Simulation summary

* trigonal SrMgCdCl₆ [P3̄1c, No. 163]: r²SCAN+rVV10 effective mass of holes in the a–b plane 5.8 m_0, hole effective mass along [001] 12 m_0
* Li3Mg2NbO6 [Fddd]: r2SCAN hole effective mass along [001] 1.3 m_0, hole effective mass along the a axis 1.4 m_0, hole effective mass along the b axis 9.8 m_0